Calculated properties

Formula; Space group; System; Functional; Remark; Magnetic moment per atom [μB/atom]; observed
Ba2SrRe2O8; #166; -; PBEsol; not the ground state; 0.3; -
BaNi2Pb2O7; I4/mmm; -; PBEsol; not the ground state; 0.3; -
Sn2MnTe4; #12; -; MGGAC; -; 0.6; -
IrRuNi2Si2; #99; -; r2SCAN; -; 0.3; -
CoPt8; I4/mmm; at 5 GPa; HSE06; -; 0.6; -
VHf2S3Se3; #156; in the VPt2S3Se3 lattice; TASK; -; 0.1; -
MnRh2Sn; #139; -; PBEsol; -; 0.0; MnRh2Sn (Heusler, Fm-3m): saturation moment per atom = 0.775 μB (5 K)
Co2Pt2Al; #12; -; optB88-vdW; -; 0.6; -
hexagonal Mn3Ge; -; (0001) biaxial strain, ε_∥ = +2.4%, ε_⊥ = 0; PBEsol; -; 1.2; unstrained Mn3Ge (D0_22, I4/mmm): saturation moment per atom = 0.23 μB (298 K, composition Mn3.4Ge)
IrNi5; #65; (010)-plane biaxial strain: -0.75%; r2SCAN+rVV10; -; 0.8; -
Mn3BiI3; #6; -; HSE06; "not the ground state; doubtful: it relaxed to a cell whose proportions differ from the given one's by over 8%"; 2.1; -
TiFe; #65; -; r2SCAN; doubtful; 0.3; -